Relaxed structures from a DFT study of S on Si's site at the 90° Shockley partial in Si (Fd-3m)

They can include metastable forms and reference structures, such as a clean host or a free molecule. Learned potentials proposed many of the starting structures, and made any amorphous part.

The defect in the dipole's cell (SSi575, charge +1, net moment 1 μB), relaxed in r2SCAN:
576
Lattice="18.8602 -18.9094 0.0129 21.0645 18.9094 -0.0214 0 0 15.3992" pbc="T T T"
Si 19.644 -16.15 0.03
Si 21.831 -15.349 0.027
Si 15.06 -13.008 0.025
Si 21.737 -12.993 0.019
Si 17.286 -12.213 0.025
Si 23.922 -12.166 0.014
Si 10.551 -9.87 0.025
Si 17.256 -9.844 0.018
Si 23.892 -9.826 0.007
Si 12.785 -9.054 0.005
Si 19.483 -9.057 0.013
Si 19.514 -6.695 0.01
Si 28.32 -5.96 0.006
Si 8.26 -5.885 0.015
Si 15.069 -5.897 0.008
Si 21.742 -5.904 0.004
Si 28.325 -3.622 0.004
Si 8.186 -3.512 0.004
Si 15.167 -3.53 0.005
Si 21.846 -3.544 0.002
Si 3.682 -2.759 0.027
Si 17.44 -2.755 0.002
Si 17.739 -0.405 0.009
Si 36.673 -0.444 0.041
Si 1.089 0.398 0.044
Si 33.995 2.684 0.046
Si 7.342 2.789 0.006
Si 20.259 2.751 0.001
Si 13.746 2.896 0.015
Si 29.331 3.425 0.045
Si 22.509 3.545 0
Si 36.217 3.53 0.021
Si 15.954 3.607 0.003
Si 29.364 5.825 0.023
Si 16.015 5.943 0.005
Si 22.617 5.903 0.001
Si 31.612 6.635 0.012
Si 18.224 6.716 -0.001
Si 24.861 6.677 0.005
Si 24.893 9.044 0.004
Si 18.246 9.064 0.001
Si 13.846 9.822 0.017
Si 20.455 9.85 -0.003
Si 27.128 9.826 0.017
Si 13.819 12.155 0.04
Si 20.423 12.205 -0.003
Si 27.104 12.202 0.006
Si 16.009 12.944 -0.014
Si 22.632 12.993 -0.001
Si 22.539 15.351 0
Si 18.111 16.116 0.001
Si 30.541 -2.933 0.097
Si 3.354 -0.4 0.091
Si 7.633 0.427 0.077
Si 13.35 0.614 0.262
Si 31.004 -0.684 0.505
Si 11.137 0.617 1.258
S 33.133 -0.674 1.441
Si 11.72 -3.425 1.809
Si 10.58 2.868 1.761
Si 18.425 -12.987 1.947
Si 25.026 -12.959 1.924
Si 20.632 -12.197 1.941
Si 13.893 -9.863 1.937
Si 20.596 -9.842 1.935
Si 27.186 -9.818 1.903
Si 16.132 -9.063 1.944
Si 29.406 -9.093 1.919
Si 9.432 -9.044 1.949
Si 22.804 -9.043 1.933
Si 29.394 -6.771 1.921
Si 16.165 -6.687 1.943
Si 22.83 -6.693 1.928
Si 9.436 -6.639 1.935
Si 18.412 -5.907 1.937
Si 25.045 -5.912 1.918
Si 11.687 -5.825 1.874
Si 25.133 -3.56 1.918
Si 18.516 -3.543 1.937
Si 33.681 -2.886 1.853
Si 20.767 -2.751 1.924
Si 27.352 -2.793 1.945
Si 14.057 -2.701 1.909
Si 21.047 -0.399 1.906
Si 27.634 -0.439 1.859
Si 23.32 0.39 1.853
Si 37.726 0.415 1.942
Si 23.62 2.74 1.912
Si 4.079 2.761 1.942
Si 16.967 2.758 1.933
Si 25.914 3.489 1.909
Si 6.23 3.608 1.909
Si 19.192 3.55 1.928
Si 12.713 3.731 1.92
Si 32.727 5.793 1.937
Si 19.296 5.906 1.924
Si 25.988 5.866 1.918
Si 12.735 6.039 1.927
Si 14.949 6.742 1.929
Si 21.521 6.699 1.924
Si 8.344 6.768 1.861
Si 28.268 9.026 1.94
Si 14.952 9.07 1.938
Si 21.555 9.058 1.925
Si 23.781 9.845 1.926
Si 17.148 9.858 1.925
Si 17.114 12.205 1.922
Si 23.757 12.21 1.927
Si 19.312 12.986 1.925
Si 25.98 13.007 1.931
Si 19.219 15.335 1.928
Si 21.403 16.144 1.923
Si 21.093 18.503 1.938
Si 16.33 -16.139 1.958
Si 18.532 -15.342 1.956
Si 13.899 -12.257 1.951
Si 31.593 -6.008 2.002
Si 4.835 -3.536 1.956
Si 7.059 -2.707 1.962
Si 14.53 -0.372 2.008
Si 4.483 0.414 2.011
Si 16.747 0.403 1.957
Si 30.394 2.633 2.024
Si 32.737 3.37 1.966
Si 28.25 6.625 1.96
Si 31.516 -3.673 2.069
Si 6.796 -0.34 2.113
Si 29.852 0.318 2.296
Si 11.235 -0.342 3.465
Si 9.471 3.684 3.696
Si 26.087 -9.072 3.835
Si 26.088 -6.745 3.843
Si 12.792 -6.632 3.829
Si 28.303 -6.045 3.846
Si 21.846 -3.548 3.845
Si 34.796 -3.512 3.848
Si 24.073 -2.758 3.839
Si 10.66 -2.649 3.757
Si 24.305 -0.406 3.808
Si 26.529 0.368 3.754
Si 13.686 2.784 3.825
Si 20.272 2.751 3.848
Si 22.523 3.541 3.838
Si 22.628 5.905 3.843
Si 9.452 6.01 3.763
Si 18.206 6.695 3.847
Si 24.875 6.682 3.841
Si 11.645 6.777 3.847
Si 18.235 9.047 3.844
Si 24.911 9.059 3.845
Si 20.445 9.839 3.85
Si 16.002 13.02 3.827
Si 22.622 12.985 3.85
Si 22.522 15.342 3.85
Si 18.124 16.155 3.85
Si 19.652 -16.144 3.883
Si 21.837 -15.341 3.878
Si 15.077 -12.999 3.87
Si 21.736 -12.991 3.867
Si 17.299 -12.206 3.872
Si 23.928 -12.195 3.859
Si 10.548 -9.873 3.869
Si 23.888 -9.852 3.854
Si 17.266 -9.843 3.865
Si 19.49 -9.057 3.86
Si 12.776 -9.033 3.853
Si 19.52 -6.698 3.856
Si 15.053 -5.87 3.866
Si 21.744 -5.903 3.852
Si 8.323 -5.805 3.869
Si 28.32 -3.739 3.854
Si 15.126 -3.493 3.87
Si 8.312 -3.39 3.86
Si 3.658 -2.766 3.872
Si 17.42 -2.742 3.863
Si 3.34 -0.405 3.881
Si 17.723 -0.392 3.917
Si 36.702 -0.402 3.868
Si 1.109 0.407 3.865
Si 13.432 0.426 3.9
Si 19.995 0.399 3.864
Si 34.497 0.418 3.937
Si 26.987 2.696 3.868
Si 34.018 2.719 3.869
Si 7.298 2.893 3.861
Si 36.234 3.548 3.857
Si 15.902 3.556 3.853
Si 29.359 5.814 3.912
Si 15.993 5.909 3.853
Si 31.609 6.63 3.864
Si 11.639 9.099 3.852
Si 13.857 9.829 3.866
Si 27.15 9.858 3.856
Si 13.841 12.158 3.897
Si 20.415 12.194 3.851
Si 27.147 12.25 3.851
Si 30.451 -2.872 4.027
Si 29.326 3.412 3.973
Si 7.706 0.603 4.129
Si 29.923 -0.621 4.52
Si 9.909 0.607 5.128
Si 27.701 -0.613 5.506
Si 10.447 2.852 5.629
Si 11.71 -3.434 5.742
Si 8.358 6.748 5.713
Si 17.109 12.196 5.747
Si 16.318 -16.144 5.81
Si 18.522 -15.348 5.81
Si 18.421 -12.991 5.8
Si 25.024 -12.945 5.798
Si 13.944 -12.203 5.794
Si 20.629 -12.203 5.795
Si 13.916 -9.828 5.778
Si 20.589 -9.849 5.788
Si 27.193 -9.829 5.755
Si 22.796 -9.058 5.779
Si 29.399 -9.066 5.787
Si 9.429 -9.049 5.795
Si 16.152 -9.046 5.787
Si 16.18 -6.679 5.78
Si 22.815 -6.712 5.777
Si 29.395 -6.744 5.793
Si 9.434 -6.647 5.791
Si 31.599 -5.999 5.834
Si 18.424 -5.904 5.78
Si 25.026 -5.942 5.768
Si 11.681 -5.832 5.768
Si 4.82 -3.553 5.788
Si 25.085 -3.607 5.768
Si 18.53 -3.545 5.776
Si 27.295 -2.894 5.757
Si 33.701 -2.777 5.791
Si 7.029 -2.71 5.777
Si 14.017 -2.695 5.818
Si 20.78 -2.749 5.772
Si 21.066 -0.399 5.78
Si 33.438 -0.42 5.781
Si 4.322 0.408 5.835
Si 16.59 0.409 5.84
Si 23.307 0.404 5.756
Si 37.779 0.418 5.783
Si 4.082 2.772 5.792
Si 16.955 2.751 5.779
Si 23.6 2.753 5.772
Si 19.189 3.543 5.77
Si 25.874 3.526 5.773
Si 32.863 3.517 5.808
Si 6.239 3.63 5.805
Si 12.66 3.586 5.752
Si 12.704 5.932 5.757
Si 19.294 5.903 5.77
Si 25.973 5.892 5.776
Si 32.786 5.888 5.788
Si 14.915 6.702 5.776
Si 21.523 6.689 5.769
Si 28.229 6.66 5.807
Si 14.936 9.043 5.787
Si 21.555 9.049 5.771
Si 28.259 9.046 5.788
Si 17.136 9.844 5.758
Si 23.781 9.833 5.772
Si 23.752 12.198 5.771
Si 19.307 12.989 5.773
Si 25.973 12.992 5.774
Si 19.219 15.342 5.778
Si 21.409 16.147 5.778
Si 21.157 18.513 5.79
Si 31.581 -3.678 5.889
Si 6.53 -0.375 5.89
Si 14.267 -0.333 5.945
Si 30.639 2.685 5.887
Si 31.243 0.382 6.163
Si 9.813 -0.374 7.314
Si 26.77 0.334 7.519
Si 10.408 -2.682 7.601
Si 24.449 -0.41 7.626
Si 9.465 3.674 7.588
Si 9.441 5.997 7.639
Si 19.652 -16.146 7.735
Si 21.838 -15.345 7.73
Si 15.075 -12.991 7.726
Si 21.742 -12.989 7.72
Si 17.296 -12.199 7.725
Si 23.926 -12.161 7.714
Si 10.549 -9.862 7.723
Si 17.263 -9.834 7.718
Si 23.898 -9.819 7.707
Si 12.785 -9.051 7.704
Si 19.488 -9.05 7.713
Si 26.105 -9.039 7.681
Si 12.814 -6.666 7.679
Si 19.517 -6.69 7.71
Si 26.123 -6.7 7.692
Si 8.26 -5.885 7.715
Si 15.069 -5.895 7.707
Si 21.744 -5.901 7.703
Si 28.335 -5.934 7.712
Si 28.379 -3.589 7.717
Si 34.812 -3.632 7.678
Si 8.185 -3.512 7.705
Si 15.167 -3.529 7.704
Si 21.848 -3.542 7.701
Si 3.683 -2.759 7.729
Si 17.44 -2.754 7.701
Si 24.083 -2.752 7.69
Si 17.74 -0.404 7.707
Si 36.735 -0.41 7.694
Si 19.979 0.401 7.685
Si 34.527 0.377 7.666
Si 27.023 2.694 7.659
Si 34.023 2.71 7.734
Si 7.34 2.789 7.706
Si 20.259 2.752 7.699
Si 13.745 2.896 7.713
Si 29.331 3.435 7.741
Si 22.509 3.545 7.698
Si 15.954 3.608 7.7
Si 36.231 3.555 7.721
Si 29.362 5.831 7.721
Si 16.015 5.944 7.7
Si 22.617 5.903 7.699
Si 31.608 6.648 7.708
Si 11.646 6.738 7.678
Si 18.223 6.722 7.691
Si 24.861 6.677 7.703
Si 24.892 9.044 7.703
Si 11.642 9.06 7.683
Si 18.242 9.072 7.689
Si 13.847 9.823 7.715
Si 20.455 9.85 7.696
Si 27.128 9.826 7.715
Si 13.826 12.155 7.745
Si 20.422 12.204 7.697
Si 27.103 12.202 7.705
Si 16.018 12.944 7.681
Si 22.632 12.993 7.699
Si 22.539 15.35 7.702
Si 18.108 16.136 7.698
Si 30.591 -2.852 7.842
Si 3.371 -0.398 7.804
Si 1.118 0.404 7.77
Si 7.628 0.426 7.781
Si 13.35 0.613 7.961
Si 31.134 -0.609 8.345
Si 11.137 0.615 8.956
Si 33.324 -0.609 9.387
Si 11.72 -3.424 9.509
Si 10.58 2.866 9.46
Si 18.425 -12.987 9.647
Si 25.024 -12.962 9.625
Si 13.897 -12.253 9.647
Si 20.632 -12.198 9.642
Si 13.893 -9.861 9.636
Si 20.596 -9.842 9.635
Si 27.184 -9.824 9.602
Si 16.132 -9.061 9.644
Si 29.401 -9.102 9.617
Si 22.804 -9.043 9.633
Si 29.395 -6.783 9.619
Si 16.165 -6.685 9.643
Si 22.829 -6.693 9.627
Si 9.436 -6.638 9.636
Si 18.411 -5.906 9.636
Si 25.044 -5.911 9.617
Si 11.687 -5.824 9.574
Si 25.132 -3.56 9.616
Si 18.514 -3.542 9.636
Si 33.741 -2.897 9.616
Si 27.348 -2.787 9.64
Si 14.057 -2.7 9.608
Si 20.764 -2.749 9.622
Si 21.044 -0.398 9.605
Si 27.598 -0.429 9.563
Si 23.315 0.392 9.552
Si 37.717 0.405 9.645
Si 23.618 2.741 9.611
Si 4.079 2.759 9.646
Si 16.967 2.759 9.631
Si 32.731 3.391 9.64
Si 25.911 3.491 9.607
Si 6.23 3.606 9.611
Si 19.192 3.554 9.625
Si 12.713 3.729 9.618
Si 32.721 5.804 9.629
Si 19.294 5.911 9.62
Si 25.987 5.867 9.618
Si 12.735 6.036 9.625
Si 14.95 6.736 9.627
Si 21.521 6.698 9.623
Si 8.342 6.764 9.56
Si 28.266 9.029 9.64
Si 14.954 9.063 9.634
Si 21.554 9.058 9.624
Si 17.152 9.847 9.621
Si 23.78 9.845 9.626
Si 17.119 12.189 9.617
Si 23.755 12.209 9.628
Si 19.31 12.987 9.623
Si 25.979 13.005 9.632
Si 19.214 15.337 9.62
Si 21.399 16.142 9.624
Si 21.087 18.501 9.647
Si 16.329 -16.145 9.657
Si 18.529 -15.343 9.658
Si 9.431 -9.043 9.65
Si 31.587 -6.02 9.704
Si 4.834 -3.537 9.658
Si 7.058 -2.708 9.664
Si 14.531 -0.372 9.707
Si 4.484 0.413 9.726
Si 16.749 0.404 9.655
Si 30.381 2.648 9.725
Si 28.248 6.63 9.658
Si 31.572 -3.698 9.766
Si 6.796 -0.342 9.821
Si 29.792 0.343 9.987
Si 11.236 -0.342 11.164
Si 34.256 0.345 11.374
Si 9.471 3.68 11.396
Si 26.084 -9.076 11.533
Si 26.083 -6.749 11.54
Si 12.792 -6.632 11.529
Si 28.298 -6.051 11.538
Si 28.317 -3.745 11.542
Si 21.839 -3.551 11.543
Si 24.063 -2.76 11.534
Si 10.66 -2.649 11.457
Si 24.287 -0.406 11.513
Si 36.56 -0.421 11.506
Si 26.503 0.37 11.458
Si 33.985 2.708 11.537
Si 13.687 2.783 11.525
Si 20.27 2.753 11.548
Si 22.523 3.541 11.539
Si 36.21 3.532 11.548
Si 22.627 5.905 11.543
Si 9.45 6.004 11.461
Si 18.207 6.693 11.548
Si 24.875 6.682 11.542
Si 11.642 6.768 11.546
Si 18.235 9.044 11.546
Si 11.636 9.087 11.549
Si 24.91 9.058 11.546
Si 20.413 12.194 11.549
Si 16.015 12.948 11.549
Si 22.519 15.341 11.55
Si 18.105 16.142 11.541
Si 19.645 -16.149 11.584
Si 21.832 -15.345 11.58
Si 15.064 -13.011 11.567
Si 21.732 -12.995 11.568
Si 17.288 -12.215 11.569
Si 23.924 -12.198 11.559
Si 10.548 -9.874 11.571
Si 23.885 -9.855 11.554
Si 17.261 -9.85 11.563
Si 19.485 -9.062 11.559
Si 12.776 -9.033 11.553
Si 19.516 -6.702 11.555
Si 15.053 -5.87 11.566
Si 21.74 -5.906 11.55
Si 8.323 -5.806 11.57
Si 34.817 -3.621 11.556
Si 15.126 -3.492 11.57
Si 8.312 -3.391 11.56
Si 3.655 -2.768 11.574
Si 17.42 -2.741 11.563
Si 3.324 -0.409 11.592
Si 17.723 -0.391 11.617
Si 1.082 0.4 11.58
Si 13.433 0.426 11.6
Si 19.994 0.4 11.565
Si 26.978 2.697 11.569
Si 7.298 2.89 11.561
Si 15.903 3.555 11.552
Si 29.353 5.823 11.614
Si 15.993 5.907 11.553
Si 31.607 6.629 11.564
Si 13.855 9.806 11.565
Si 20.445 9.838 11.55
Si 27.15 9.857 11.558
Si 13.84 12.125 11.588
Si 27.147 12.249 11.552
Si 22.62 12.985 11.551
Si 30.451 -2.885 11.691
Si 29.313 3.425 11.667
Si 7.71 0.601 11.832
Si 29.883 -0.637 12.174
Si 9.913 0.606 12.829
Si 27.684 -0.622 13.2
Si 10.449 2.851 13.329
Si 11.71 -3.435 13.442
Si 27.276 -2.903 13.438
Si 33.687 -2.809 13.448
Si 33.388 -0.454 13.372
Si 8.355 6.742 13.411
Si 16.293 -16.158 13.503
Si 18.505 -15.362 13.506
Si 18.408 -13.002 13.498
Si 25.022 -12.948 13.497
Si 13.938 -12.211 13.492
Si 20.618 -12.212 13.494
Si 20.582 -9.857 13.488
Si 13.913 -9.834 13.477
Si 27.189 -9.835 13.453
Si 9.43 -9.052 13.497
Si 16.148 -9.051 13.486
Si 22.79 -9.065 13.478
Si 29.395 -9.076 13.484
Si 29.386 -6.756 13.485
Si 16.178 -6.682 13.48
Si 22.808 -6.718 13.476
Si 9.435 -6.649 13.492
Si 31.594 -6.027 13.518
Si 18.422 -5.906 13.48
Si 25.018 -5.95 13.465
Si 11.681 -5.833 13.468
Si 4.82 -3.554 13.487
Si 25.07 -3.614 13.462
Si 18.529 -3.547 13.476
Si 7.029 -2.711 13.477
Si 14.017 -2.695 13.518
Si 20.778 -2.75 13.472
Si 21.062 -0.4 13.483
Si 4.322 0.406 13.533
Si 16.59 0.409 13.541
Si 23.301 0.404 13.463
Si 37.639 0.387 13.458
Si 4.081 2.77 13.491
Si 16.955 2.752 13.48
Si 23.598 2.753 13.474
Si 19.189 3.543 13.471
Si 25.872 3.526 13.475
Si 32.853 3.494 13.499
Si 6.238 3.627 13.504
Si 12.661 3.584 13.452
Si 12.704 5.929 13.458
Si 19.294 5.903 13.472
Si 25.972 5.892 13.478
Si 32.784 5.873 13.487
Si 14.916 6.696 13.479
Si 21.522 6.689 13.47
Si 28.228 6.661 13.511
Si 14.935 9.035 13.49
Si 21.555 9.049 13.472
Si 28.258 9.047 13.49
Si 17.14 9.822 13.473
Si 23.781 9.833 13.473
Si 17.116 12.166 13.466
Si 23.751 12.197 13.471
Si 19.304 12.986 13.473
Si 25.973 12.991 13.475
Si 19.216 15.342 13.466
Si 21.402 16.146 13.478
Si 21.07 18.505 13.482
Si 31.568 -3.711 13.552
Si 6.53 -0.376 13.589
Si 14.267 -0.333 13.646
Si 30.621 2.687 13.575
Si 31.209 0.375 13.786
Si 9.816 -0.374 15.013
Si 26.778 0.327 15.222
Si 34.806 -3.621 15.346
Si 10.409 -2.682 15.3
Si 24.452 -0.414 15.328
Si 34.445 0.332 15.282
Si 9.466 3.675 15.288
Si 9.441 5.997 15.339
Si 26.098 -9.05 15.379
Si 12.814 -6.668 15.379
Si 26.109 -6.715 15.39
Si 24.082 -2.755 15.389
Si 19.977 0.401 15.388
Si 27.023 2.688 15.361
Si 11.646 6.738 15.378
Si 11.64 9.06 15.382
